First-principles data

Task: estimate the r2SCAN+D3(BJ)-ATM result for a (100)-oriented tetragonal Ag$_3$Sn surface [I4/mmm] (thickness t = 8.4 Å).
Answer: surface energy σ 1.02 J/m^2

Q: What does TM give for the (110) surface of BaBiBO4 [C2/m] (9.5 Å film) (remark: doubtful: it includes the strain energy of another functional's geometry)?
A: The surface energy σ is 0.78 J/m^2.

Task: estimate the MACE-MPA-0 (machine-learned potential) result for a (001)-oriented cubic plutonium antimonide surface [Fm$\bar{3}$m] (thickness t = 9.2 Å).
Answer: surface energy σ 0.62 J/m^2

Task: estimate the TPSS result for a (010)-oriented orthorhombic chromium sesquioxide surface [Immm] (thickness t = 7.7 Å) (remark: not the ground state; doubtful: it includes the strain energy of another functional's geometry).
Answer: surface energy σ 1.09 J/m^2

Q: What does PET-OMat-S (machine-learned potential) give for a (001)-oriented tetragonal Hf$_4$TiN$_5$ surface [I4/m] (thickness t = 8.9 Å)?
A: The surface energy σ is 1.11 J/m^2.

Q: What does PET-MAD-S 1.6 (machine-learned potential) give for a (010)-oriented orthorhombic Fr$_4$RbBr$_5$ surface [Immm] (thickness t = 14.5 Å)?
A: The surface energy σ is 0.09 J/m^2.

Task: estimate the HSE06 result for a (010)-oriented monoclinic Ba$_6$PN$_2$ surface [C2/m] (thickness t = 6.2 Å) (remark: doubtful: it includes the strain energy of another functional's geometry).
Answer: surface energy σ 0.30 J/m^2

Task: estimate the MACE-MPA-0 (machine-learned potential) result for the (100) surface of PuIr2Si2 [P4/nmm] (6.1 Å film) (remark: not the ground state).
Answer: surface energy σ 1.63 J/m^2

Task: estimate the HSE12s result for the (10-10) surface of ScHf2Rh4Zn [R-3m] (5.2 Å film) (remark: doubtful: it includes the strain energy of another functional's geometry).
Answer: surface energy σ 2.02 J/m^2

Task: estimate the PBEsol result for a (100)-oriented tetragonal Mg$_6$AuZn surface [I4/mmm] (thickness t = 9.1 Å).
Answer: surface energy σ 0.81 J/m^2

Task: estimate the PET-OMat-S (machine-learned potential) result for a (101)-oriented tetragonal Ti$_3$Fe$_2$Al surface [P4/mmm] (thickness t = 5.6 Å).
Answer: surface energy σ 2.14 J/m^2

Q: What does r2SCAN give for a (100)-oriented monoclinic Co$_2$Pt$_2$Ni$_7$ surface [C2/m] (thickness t = 11.4 Å)?
A: The surface energy σ is 2.47 J/m^2.